Calculated properties

Crystal, Case, Theory, Remark, Result
a Ga vacancy near the interface of pseudomorphic Al0.25Ga0.75N on GaN(0001), "6.2 Å into the GaN from interface 1, the Ga face, (0001), of GaN against Al0.25Ga0.75N, at a site bonded to 4 N, Fermi level at the VBM of GaN, against α-Ga", DFT-r2SCAN, one site in one model; the defect moves or rebonds away from this site; not checked against measurements, "formation energy, charge state +4 7.49 eV; formation energy, charge state +3 7.09 eV; formation energy, charge state +2 7.42 eV"
interstitial F near the interface of amorphous SiO2 on amorphous InGaZnO4, "1.7 Å into the amorphous InGaZnO4 from interface 2, bonded to 1 Ga + 1 Zn at charge +1, bonded to 1 In + 1 Zn at charge -1, Fermi level at the VBM of amorphous InGaZnO4, against F2 molecules", DFT-r2SCAN, one site in one model; includes a wider rearrangement of the stack; the defect moves or rebonds away from this site; not checked against measurements, "formation energy, charge state +1 -1.23 eV"
O interstitial near the amorphous La2O3/amorphous SiO2 interface, "a-La2O3 at 1.8 Å from interface 1, q = +2 with 4 bonded La, q = -2 with 4 bonded La, Fermi level at E_V of amorphous La2O3, against gas-phase O2 molecules", HISS, one site in one model; includes a wider rearrangement of the stack; the defect moves or rebonds away from this site; not converged with the cell's size; not checked against measurements, "formation energy, charge state -1 2.47 eV; formation energy, charge state -2 4.02 eV"
silicon vacancy (V_Si) in the vicinity of the Si(111)-Si3N4 interface, "0.7 Å into the Si from interface 1, at a site bonded to 1 N + 3 Si, Fermi level at the VBM of Si, against Si", HISS, one site in one model; the defect moves or rebonds away from this site; includes a wider rearrangement of the stack; not checked against measurements, "formation energy, charge state +2 3.06 eV; formation energy, charge state +1 3.62 eV"
Ru(PhEt) adsorbed on Ru(10-15) precovered with 13.3 O per nm², "1.35 nm² cell, PhEt: ethylbenzene", rev-vdW-DF2, this method missed its lab check on clean surfaces; the search may have missed a lower arrangement of the layer, formation energy referenced to solid Ru and gas-phase CH4 and H2 6.58 eV
near-interface interstitial H atom in the SiO2-on-GaN(1-100) stack, "2.9 Å into the amorphous SiO2 from interface 2, bonded to 1 O at charge +1, bonded to 2 Ga at charge -1, Fermi level at the VBM of GaN, against H2 molecules", DFT-HSE06, one site in one model; its depth differs with its charge; not checked against measurements, "formation energy, charge state +1 -2.66 eV; formation energy, charge state -1 4.66 eV"
SiHCl2 adsorbed on Ru/Si-terminated CsCl-type RuSi(110) precovered with 2.1 tmm per nm², "0.97 nm² cell, tmm: trimethylenemethane", r²SCAN+rVV10//rev-vdW-DF2, the same calculation in rev-vdW-DF2 missed its lab check on clean surfaces, "formation energy w.r.t. HCl(g) + SiH4(g) + H2(g) -3.30 eV; E_ads − E_ads(clean surface), positive if weaker -0.02 eV"
CHCHC adsorbed on Al-terminated NiAl(100), -, RPBE//rev-vdW-DF2, the same calculation in rev-vdW-DF2 missed its lab check, formation energy relative to CH4(g) and H2(g) 4.18 eV
a Ga vacancy near the interface of Al2O3 on As-terminated In0.5Ga0.5As(001), "2.4 Å into the In0.5Ga0.5As from interface 1, the upper As-terminated (001) face of In0.5Ga0.5As against Al2O3, at a site bonded to 4 As, Fermi level at the VBM of In0.5Ga0.5As, against α-Ga", DFT-HSE06, one site in one model; includes a wider rearrangement of the stack; not converged with the cell's size; a lower state of another sort isn't counted; a hybrid's energy for a metal is a doubtful reference; not checked against measurements, "formation energy, charge state 0 2.54 eV"
CH2OH on EtCp-precovered Ir(211) (1.6 EtCp/nm²), supercell area of 1.82 nm², rev-vdW-DF2, this method missed its lab check on clean surfaces, formation energy w.r.t. CH4(g) + H2O(g) + H2(g) 0.46 eV
Ta(NH3)Cp(CO)3 adsorbed on N-terminated ε-TaN(10-11), -, RPBE//rev-vdW-DF2, "the same calculation in rev-vdW-DF2 missed its lab check; some starts fell apart, so it may be short-lived", "formation energy with Ta(s), CH4(g), H2O(g), NH3(g) and H2(g) as reference species 10.47 eV"
O interstitial near the amorphous Al2O3/amorphous In3GaZn2O8 interface, "2.5 Å into the amorphous In3GaZn2O8 from interface 2, bonded to 1 Ga + 2 In + 1 Zn at charge +1, bonded to 3 In + 1 Zn at charge -2, Fermi level at the VBM of amorphous In3GaZn2O8, against O2 molecules", HISS, one site in one model; the defect moves or rebonds away from this site; not checked against measurements, "formation energy, charge state +1 -0.35 eV"